Simulation summary

At the PET-OMat-S (machine-learned potential) level, CaCu₄In₂Sn in R3̄m shows an elastic stiffness coefficient c44 of 3.80 GPa and a Hill-averaged Poisson ratio of 0.408. At the MACE-MPA-0 (machine-learned potential) level, Pb₃Nb₂TiO₉ in P3̄m1 (cell parameters taken from Ba₃Nb₂TiO₉) shows an elastic stiffness coefficient c44 of 49.77 GPa, a Hill-averaged Poisson ratio of 0.340, a longitudinal acoustic velocity (polycrystalline average) of 5.094 km/s, an isotropic aggregate V_S of 2.506 km/s and an elastic-constant Debye temperature T_D of 347.9 K.